[r2SCAN + one-dimensional multiphonon theory with HSE06 coupling] InGaZnO4 (P2/m), vacancy of Ga, with its cations ordered, net spin 1 μB at charge -2 and 0 μB at charge -3 (remark: one charge is never the lowest (negative U); the same atoms are lower as another defect; less sure for a partly filled level; from an extrapolated curve; other routes probably dominate; such values missed their lab check badly, and real capture can be far faster): hole-capture cross section of the -3 charge state at room temperature, direct multiphonon process = 3.3e-17 cm²
[HSE06 + one-dimensional multiphonon theory] GaN, scandium on the gallium site complexed with a nitrogen-site vacancy (Sc_{Ga}–V_{N}), spin-polarized, total moment 0 μB at charge state +1 and 1 μB at charge state 0 (remark: other routes probably dominate; such values missed their lab check badly, and real capture can be far faster): direct non-radiative multiphonon capture cross-section for electrons at room temperature, defect initially in charge state +1 = 2.3e-16 cm², direct non-radiative multiphonon capture cross-section for electrons at 150 K, defect initially in charge state +1 = 5.4e-16 cm², direct non-radiative multiphonon capture cross-section for electrons at 450 K, defect initially in charge state +1 = 1.4e-16 cm², electron capture coefficient Cn at room temperature by direct multiphonon capture, initial charge state +1 = 6e-09 cm³/s, activation energy of the electron capture cross-section near 300 K, charge state +1 = -0.03 eV
[HISS + one-dimensional multiphonon theory with HSE06 coupling] β-Si3N4 (#176), carbon on the nitrogen site (C_{N}), 3-fold Si-coordinated N site, mean distance 1.73 Å, total magnetic moment 0 μB for q = +1 and 1 μB for q = 0 (remark: one vibration describes it poorly; such values missed their lab check badly, and real capture can be far faster): hole-capture cross section of the 0 charge state at room temperature, direct multiphonon process = 3.4e-14 cm²
[HSE06 + one-dimensional multiphonon theory] quartz (SiO2) (#154), copper interstitial (Cu_{i}), spin-polarized, total moment 0 μB at charge state +1 and 1 μB at charge state 0 (remark: one charge is never the lowest (negative U); one vibration describes it poorly; from an extrapolated curve; near or past the s-wave limit, so it only shows fast capture; such values missed their lab check badly, and real capture can be far faster): direct non-radiative multiphonon capture cross-section for electrons at room temperature, defect initially in charge state +1 = 4.9e-12 cm², direct non-radiative multiphonon capture cross-section for electrons at 150 K, defect initially in charge state +1 = 6.5e-12 cm², direct non-radiative multiphonon capture cross-section for electrons at 450 K, defect initially in charge state +1 = 4e-12 cm², electron capture coefficient Cn at room temperature by direct multiphonon capture, initial charge state +1 = 8.2e-05 cm³/s, activation energy of the electron capture cross-section near 300 K, charge state +1 = -0.01 eV